RPBE on rescaled rev-vdW-DF2 geometries predicts that one F atom replacing one Si atom 3.2 Å under the Si-terminated (110) face of Mo₃Si (remark: the same calculation in rev-vdW-DF2 missed its lab check on pure metals) has an energy to replace one silicon atom with fluorine, referred to gaseous HF less half a molecule of H₂ and to solid silicon of 5.20 eV. BEEF-vdW on rescaled rev-vdW-DF2 geometries gives Ru in place of one N atom 2.4 Å below the N-terminated ε-TaN(10-11) surface (off-site relaxation of Ru) (remark: the same calculation in rev-vdW-DF2 missed its lab check on pure metals; metastable, as a structure with a displaced host atom lies over 1 eV lower) a substitution energy (Ru taken from solid Ru, N returned to gaseous NH3 minus 3/2 H2) of 6.04 eV and a segregation energy E_seg with respect to the same type of site at a depth of 4.8 Å (negative if this site is favoured) of -0.52 eV. r2SCAN+rVV10 on rescaled rev-vdW-DF2 geometries gives C in place of one Si atom in the top plane of the Si/Ti-terminated TiSi(210) surface (axes b < c < a) (remark: the same calculation in rev-vdW-DF2 missed its lab check on pure metals) a substitutional incorporation energy (C supplied by gaseous CH₄ minus 2 H₂, displaced Si going to crystalline Si) of 2.65 eV and a segregation energy E_seg with respect to the same type of site at a depth of 5.0 Å (negative if this site is favoured) of -0.50 eV. r2SCAN+rVV10 on rescaled rev-vdW-DF2 geometries predicts that substitutional I at the Al site 2.2 Å below the Al/Ir-terminated IrAl(110) surface (remark: the same calculation in rev-vdW-DF2 missed its lab check on pure metals; metastable, as the impurity lies over 1 eV lower away from the site) has an energy to replace one aluminum atom with iodine, referred to gaseous HI less half a molecule of H₂ and to solid aluminum of 6.93 eV and a segregation energy E_seg with respect to the same type of site at a depth of 4.4 Å (negative if this site is favoured) of -1.30 eV. RPBE on rescaled rev-vdW-DF2 geometries predicts that substitutional O at the Ti site 1.8 Å below the Si-terminated C54-TiSi₂(111) surface (oxygen atom shifts off its nominal site on relaxing, crystal axes a < b < c) (remark: the same calculation in rev-vdW-DF2 missed its lab check on pure metals; the clean surface is partly reconstructed; metastable, as the impurity lies over 1 eV lower away from the site) has an E_sub (O from H₂O(g) − H₂(g), Ti to Ti(s)) of 3.48 eV and a segregation energy E_seg with respect to the same type of site at a depth of 4.7 Å (negative if this site is favoured) of -0.32 eV. rev-vdW-DF2 predicts that Ti in place of one Ni atom 5.0 Å below the Ni/Si-terminated NiSi(010) surface (axes b < a < c) (remark: this method missed its lab check on pure metals) has a Ti_Ni defect formation energy (μ_Ti from solid Ti, μ_Ni from ferromagnetic bulk Ni) of 1.34 eV. RPBE on rescaled rev-vdW-DF2 geometries predicts that the B_Si defect in the topmost plane of the Si-terminated (111) surface of CoSi₂ (remark: the same calculation in rev-vdW-DF2 missed its lab check on pure metals; the thin clean slab is slightly more stable with its upper planes slid) has a substitutional incorporation energy (B source: gaseous BH₃ minus 3/2 H₂, Si sink: crystalline Si) of 0.37 eV. RPBE on rescaled rev-vdW-DF2 geometries predicts that the P_Ru defect 0.7 Å below the Ru(10-10) surface (off-site relaxation of P) (remark: the same calculation in rev-vdW-DF2 missed its lab check on pure metals) has a substitutional incorporation energy (P source: gaseous PH₃ minus 3/2 H₂, Ru sink: crystalline Ru) of -1.05 eV and a segregation energy E_seg with respect to the same type of site at a depth of 4.6 Å (negative if this site is favoured) of -1.80 eV. r2SCAN+rVV10 on rescaled rev-vdW-DF2 geometries predicts that one nitrogen atom replacing a host atom 4.0 Å beneath the (0001) face of ferromagnetic cobalt (off-site relaxation of N) (remark: the same calculation in rev-vdW-DF2 missed its lab check on pure metals) has a reaction energy for substituting N for Co, consuming NH₃(g) and releasing 3/2 H₂(g) and ferromagnetic Co(s) of 3.12 eV. BEEF-vdW on rescaled rev-vdW-DF2 geometries gives N_Ni in NiAl(100) (Al-terminated, site depth 1.4 Å) (off-site relaxation of N) (remark: the same calculation in rev-vdW-DF2 missed its lab check on pure metals; the clean slab may be magnetic) a reaction energy for substituting N for Ni, consuming NH₃(g) and releasing 3/2 H₂(g) and ferromagnetic Ni(s) of 0.06 eV. rev-vdW-DF2 predicts that Hf in place of one Si atom in the top plane of the Si-terminated MnP-type RhSi(011) surface (b < a < c setting) (remark: this method missed its lab check on pure metals) has a substitutional formation energy E_form (Hf supplied by solid hafnium, Si removed to solid silicon) of 0.39 eV. RPBE on rescaled rev-vdW-DF2 geometries predicts that Ga in place of one Pt atom in the top plane of the Pt(111) surface (remark: the same calculation in rev-vdW-DF2 missed its lab check on pure metals) has a substitutional incorporation energy (Ga source: gaseous GaH₃ minus 3/2 H₂, Pt sink: crystalline Pt) of -2.88 eV and a segregation energy E_seg with respect to the same type of site at a depth of 4.6 Å (negative if this site is favoured) of -0.01 eV. r2SCAN+rVV10 on rescaled rev-vdW-DF2 geometries predicts that the Si_Ir defect 4.4 Å below the Ir(111) surface (remark: the same calculation in rev-vdW-DF2 missed its lab check on pure metals) has a substitutional formation energy E_form (Si supplied by solid silicon, Ir removed to solid iridium) of -0.30 eV. RPBE on rescaled rev-vdW-DF2 geometries gives Hf in place of one Rh atom in the top plane of the Rh(100) surface (remark: the same calculation in rev-vdW-DF2 missed its lab check on pure metals) a substitutional formation energy E_form (Hf supplied by solid hafnium, Rh removed to solid rhodium) of -2.36 eV and a segregation energy E_seg with respect to the same type of site at a depth of 3.7 Å (negative if this site is favoured) of -0.11 eV. r2SCAN+rVV10 on rescaled rev-vdW-DF2 geometries predicts that Al/Ru-terminated RuAl(110) with one Ru atom 2.1 Å below the surface replaced by Cu (remark: the same calculation in rev-vdW-DF2 missed its lab check on pure metals; the slab may have a lower magnetic state) has a substitutional formation energy E_form (Cu supplied by solid copper, Ru removed to solid ruthenium) of 0.21 eV and a segregation energy E_seg with respect to the same type of site at a depth of 4.2 Å (negative if this site is favoured) of -0.09 eV. RPBE on rescaled rev-vdW-DF2 geometries gives one Hf atom replacing one Si atom 1.5 Å under the Si-terminated (011) face of IrSi (b < a < c setting) (remark: the same calculation in rev-vdW-DF2 missed its lab check on pure metals; a whole plane shifted sideways, so it may depend on the slab's size) a substitutional formation energy E_form (Hf supplied by solid hafnium, Si removed to solid silicon) of 0.50 eV.